DFT results

Calculations on Al(CH3)3* + MoO2Cl2* → Al(CH3)3Cl* + MoO2Cl* on Mo(111) with rev-vdW-DF2 (remark: this method puts whole depositions too far uphill) yield a reaction energy for separately adsorbed reactants and products of 0.96 eV. With HSE06 on r2SCAN geometries, we obtain for an O atom (bonded to 2 Ga and 1 Zn; 2.86 Å from the defect) at an O vacancy holding two H (charge +2; as one H on metal and a hydroxyl; the missing O was bonded to 1 Ga and 3 Zn; nearest metals Ga at 1.7 Å, Zn at 2.0 Å, Zn at 2.1 Å, Zn at 2.4 Å and Ga at 3.3 Å) in amorphous In-Ga-Zn oxide (In:Ga:Zn = 1:3:6) (remark: such values missed their lab check; a learned potential made the glass; includes a lasting rearrangement of the glass) a ¹⁷O quadrupolar coupling constant C_Q of 5.09 MHz. With one-shot HSE06 on r2SCAN+rVV10 orbitals and geometries, we obtain for a Pbcn HfO2 (101) slab in vacuum (5 cation layers) (indices defined for lattice constants 4.9, 5.7, 5.2 Å, nothing adsorbed) (remark: not checked against measurements) a surface energy (mean of both faces) of 1.68 J m⁻², a ΔE vs. bulk monoclinic (P21/c) of 919.9 meV per cation and a ΔE_bulk of the parent phase relative to the m-phase (P21/c) of 65.4 meV per cation. With B2GP-PLYP-D3(BJ)//ωB97X-D3(BJ), we obtain for the gas-phase ion-pair formation e⁻ + La(SH)2 → La(SH)⁺ + SH⁻ + e⁻ (remark: not checked against measurements) a thermochemical threshold Eth(0 K) of 7.34 eV.